Computed values

Zr3TiS8 (space group R-3m, No. 166) by r2SCAN+rVV10 => conduction-band effective mass 0.74 m0
HgH2SCl2 (space group Cmc2_1, No. 36) by r2SCAN+rVV10 => conduction-band effective mass 0.54 m0
Cs2CuCdBr6 (space group I4/mmm, No. 139) by r2SCAN+rVV10 => conduction-band effective mass 3.00 m0
Tl2TaBr2Cl4 (space group C2/m, No. 12) by r2SCAN+rVV10 => conduction-band effective mass 1.90 m0
silver hexathiohypodiphosphate (space group P2_1/c, No. 14) by r2SCAN meta-GGA => conduction-band effective mass 1.70 m0
RaVS3 (space group Cmc2_1, No. 36) by r2SCAN meta-GGA => conduction-band effective mass 3.90 m0
KAu(IO3)4 (space group C2, No. 5) by r2SCAN meta-GGA => conduction-band effective mass 6.50 m0
RbAuSeS2 (space group C2/c, No. 15) by r2SCAN+rVV10 => conduction-band effective mass 0.62 m0
PbThI6 (space group P-31c, No. 163) by r2SCAN+rVV10 => conduction-band effective mass 0.96 m0
PdAu2F8 (space group C2/m, No. 12) by r2SCAN+rVV10 => conduction-band effective mass 0.76 m0
yttrium disulfide (space group C2/m, No. 12) by r2SCAN meta-GGA => conduction-band effective mass 0.47 m0
ZrRhBi (space group F-43m) by r2SCAN meta-GGA => conduction-band effective mass 1.30 m0